Within r²SCAN, a struck B lattice atom in boron nitride (hexagonal BN structure, bonded to 3 N, 192-atom cell at 0 K, at r2SCAN+rVV10's lattice, kicked about 3° off [10-10], 59° from pointing at a bonded neighbour, on a line that passes 0.1 Å from the N atom 2.9 Å ahead, one trajectory after a recoil of 67.5 eV) (remark: not checked against measurements) is found to have a potential energy over the perfect crystal's (at the trajectory's highest frame) of 47.14 eV.

Within RPBE on r2SCAN geometries, a struck Sb lattice atom in aluminium antimonide (F-43m) (144-atom simulation box at 0 K, one trajectory at recoil energy 14.3 eV, 4 bonded Al neighbours, knock-on along [1 0.08 0.09] at 55° to the direction towards one of them, Al atom 4.9 Å forward along the recoil axis and 1.6 Å off it) (remark: not checked against measurements) is found to have a potential energy over the perfect crystal's (at the trajectory's highest frame) of 10.68 eV.